Computed values

With r²SCAN molecular dynamics, we obtain for a PKA on the Mg sublattice of cubic MgO (space group No. 225) (PKA bonded to 6 O, 184-atom supercell, T = 0 K, recoil about 3° off [211] and 37° from the direction to a bonded neighbor, impact parameter 1.1 Å with the O atom 3.5 Å ahead) (remark: this method missed its lab check in oxides; from the kinematics of one head-on collision with a free atom) a kinematic threshold energy Eth of incident Xe ions for any lasting lattice damage of 102 eV and an E_min of electrons to transfer Ed (any surviving defect) of 422 keV. Calculations on a PKA on the Al sublattice of hexagonal AlN (space group No. 186) (wurtzite lattice, 4 N nearest neighbours, simulation cell of 192 atoms at 0 K, initial velocity at roughly 3° to [11-20] and 33° to the direction towards a bonded neighbour, along a line passing 0.2 Å from the Al atom 3.1 Å in front) with r²SCAN molecular dynamics (remark: not checked against measurements; from the kinematics of one head-on collision with a free atom) yield a kinematic threshold energy Eth of incident Xe ions for any lasting lattice damage of 104 eV and an E_min of electrons to transfer Ed (any surviving defect) of 490 keV. Calculations on a PKA on the C sublattice of hexagonal CSi (space group No. 186) (polytype 4H, site: one of the inequivalent positions, coordination: 4 Si, cell: 192 atoms at 0 K, recoil: ≈3° off a bond axis and toward that neighbor, angle to closest bond direction: 3°, angle to c: 68°, impact parameter: 0.1 Å to Si lying 1.9 Å ahead) with r²SCAN molecular dynamics (remark: not checked against measurements; from the kinematics of one head-on collision with a free atom) yield a kinematic threshold energy Eth of incident Xe ions for any lasting lattice damage of 133 eV and an E_min of electrons to transfer Ed (any surviving defect) of 189 keV. With r²SCAN molecular dynamics, we obtain for a recoiling Si atom in Si (space group Fd-3m) (bonded to 4 Si, 144-atom cell at 0 K, kicked about 3° off [-3-1-1], 57° from pointing at a bonded neighbour, on a line that passes 0.2 Å from the Si atom 4.5 Å ahead) (remark: not checked against measurements; may be too low, as the damage wasn't relaxed; from the kinematics of one head-on collision with a free atom) a kinematic threshold energy Eth of incident Xe ions for any lasting lattice damage of 37.2 eV and an E_min of electrons to transfer Ed (any surviving defect) of 226 keV. Calculations on a PKA on the O sublattice of O2Si (alpha-quartz lattice, 180-atom simulation box at 0 K, [0.45 0.55 -1 -0.62] recoil from a site 2-fold coordinated by Si, 48° off head-on with a bonded neighbor, O atom 4.5 Å along and 0.6 Å off the launch line) with r²SCAN molecular dynamics (remark: this method missed its lab check in oxides; from the kinematics of one head-on collision with a free atom) yield a kinematic threshold energy Eth of incident Xe ions for any lasting lattice damage of 55.8 eV and an E_min of electrons to transfer Ed (any surviving defect) of 139 keV. With r²SCAN molecular dynamics, we obtain for a PKA on the As sublattice of cubic AsGa (space group No. 216) (PKA bonded to 4 Ga, 144-atom supercell, T = 0 K, recoil about 3° off [-1-1-1] and 3° from the direction to a bonded neighbor, impact parameter 0.1 Å with the Ga atom 2.5 Å ahead) (remark: not checked against measurements; from the kinematics of one head-on collision with a free atom) a kinematic threshold energy Eth of incident Xe ions for any lasting lattice damage of 11.2 eV and an E_min of electrons to transfer Ed (any surviving defect) of 279 keV.